First-principles data

crystal, system, functional, remark, result
"P-4m2 InGaP2(001) [zincblende (100)] on I-42d CdSnP2(100), fit 4", -, r2SCAN+rVV10 with dielectric-dependent hybrid r2SCAN band edges, not checked against measurements, valence offset (film less substrate) -0.04 eV; conduction offset (film less substrate) 0.57 eV
Y in place of Ti at the interface of TiSi(111) on Si(001), 1.12×10¹⁴ per cm², r2SCAN meta-GGA, an idealized interface; this method failed its lab check, electron barrier 0.39 eV; hole barrier 0.39 eV
tetragonal molybdenum dioxide (100)/cubic SiGe (110), -, r2SCAN+rVV10, -, shortest distance across 1.66 Å; interface dipole 1.76 eV
hexagonal aluminum nitride (101̄0)/fcc copper (100), -, r2SCAN+rVV10, this method missed its lab check, static permittivity of the film's bulk crystal along the normal 7.74; electronic permittivity of the film's bulk crystal along the normal 4.19
I-42d CdSiAs2(110) on I-42d ZnGeAs2(110), -, HSE06 hybrid DFT, not checked against measurements, valence offset (film less substrate) -0.27 eV; conduction offset (film less substrate) 0.15 eV
β-AlIn₀.₂₅Ga₀.₇₅O₃/β-Ga₂O₃ heterojunction grown on β-Ga₂O₃(2̄01), -, a dielectric-dependent hybrid + SOC, this method failed a lab check: barrier for holes, hole barrier from the first layer into the second -0.039 eV
ScAu/AlGaSb₂ (001) Schottky junction, -, r2SCAN meta-GGA, -, interface energy 0.30 J/m²
AuSn/gallium arsenide (100) Schottky junction, -, r2SCAN with HSE06 band edges, this method failed its lab check, electron barrier 0.61 eV; hole barrier 0.62 eV
P63/mmc Ti2AlN(0001) on Im-3m W(111), -, r2SCAN+rVV10, -, work of separation 4.61 J/m²; shortest distance across 2.48 Å; contact potential 0.62 eV
γ′-Cu₃Al (001)/cubic ScPt₃ (111), -, r2SCAN+rVV10, -, work of separation 3.64 J/m²; shortest distance across 2.41 Å; contact potential -0.51 eV
Si₀.₆₂₅Ge₀.₃₇₅/Si₀.₇₅Ge₀.₂₅ heterojunction grown on Si(001), -, HSE06 + SOC, -, electron barrier from the first layer into the second -0.048 eV; hole barrier from the first layer into the second 0.127 eV; computed first layer's gap 0.856 eV; computed second layer's gap 0.935 eV
R-3c Al2O3(0001) on P63/mmc MoTe2(0001), -, r2SCAN+rVV10 with HSE06 band edges, -, valence offset (film less substrate) -1.89 eV; conduction offset (film less substrate) 5.10 eV